Computed values

| crystal | system | theory | remark | enthalpy at 298 K with respect to the infinitely separated reactants [kJ mol⁻¹] |
|---|---|---|---|---|
| reactant-complex minimum on the gas-phase potential energy surface for the silylation Al(CH₃)₂Cl + SiH₂Cl₂ → Al(SiHCl₂)(CH₃)₂ + HCl | S = 0 | PBE0-D3(BJ)//ωB97X-D3(BJ) | not checked against measurements | -33.4 |
| reactant complex of the gas-phase insertion Ni(tmeda)Cl2 + SiH2 → Ni(SiH2Cl)(tmeda)Cl | triplet; tmeda: tetramethylethylenediamine | PW6B95-D3(BJ)//ωB97X-D3(BJ) | not checked against measurements | -128.1 |
| an intermediate of the gas-phase ligand exchange ZnCl2 + Al(C2H5)3 → Zn(C2H5)Cl + Al(C2H5)2Cl | singlet, with both the old and the new bonds | PBE0-D3(BJ)//ωB97X-D3(BJ) | not checked against measurements | -109.4 |
| reactant adduct in the vapor-phase ligand-exchange step RhF₆ + AlH₃ → RhHF₅ + AlH₂F | total spin 3/2 | r²SCAN-D4//ωB97X-D3(BJ) | not checked against measurements | -341.8 |
| reactant-complex minimum on the gas-phase potential energy surface for the silylation AlF₃ + SiHCl₃ → Al(SiCl₃)F₂ + HF | S = 0 | PW6B95-D3(BJ)//ωB97X-D3(BJ) | not checked against measurements | -51.1 |
| reaction intermediate of AlF₃ + BH₃ → AlHF₂ + BH₂F (ligand exchange, gas phase) | singlet state, old and new bonds both present | PBE0-D3(BJ)//ωB97X-D3(BJ) | not checked against measurements | -94.9 |
| reactant complex (RC) for WCl₅ + (CH₃)₃CNH₂ → W((CH₃)₃CNH)Cl₄ + HCl (protolysis, gas phase) | doublet spin state | PBE0-D3(BJ)//ωB97X-D3(BJ) | not checked against measurements; strong spin-orbit coupling is left out | -128.1 |
| entrance-channel complex of the gas-phase ScCl₃ + H → ScCl₂ + HCl abstraction | doublet spin state | r²SCAN-D4//ωB97X-D3(BJ) | not checked against measurements | -33.5 |
| reactant complex of the gas-phase reaction Al(CH3CH(CH3)O)(CH3)2 + Si(OH)(NH2)3 → Al(CH3CH(CH3)O)(OSi(NH2)3)(CH3) + CH4 | singlet; second reactant: a molecular model of a silanol on nitride; surface modeled: silicon nitride | PW6B95-D3(BJ)//ωB97X-D3(BJ) | not checked against measurements | -126.2 |
| entrance-channel complex of the gas-phase NiCl₂ + H → NiCl + HCl abstraction | doublet spin state | PBE0-D3(BJ)//ωB97X-D3(BJ) | not checked against measurements | -135.2 |
| the reactant complex of the gas-phase oxidative addition CoCp(CO) + CH3OH → CoH(CH3O)Cp(CO) | triplet | r²SCAN-D4//ωB97X-D3(BJ) | not checked against measurements | -37.8 |
| reactant complex of the gas-phase ligand exchange SiHCl3 + Al(N(CH3)2)3 → SiHCl2N(CH3)2 + Al(N(CH3)2)2Cl | S = 0 | ωB97M-V//ωB97X-D3(BJ) | not checked against measurements | -33.8 |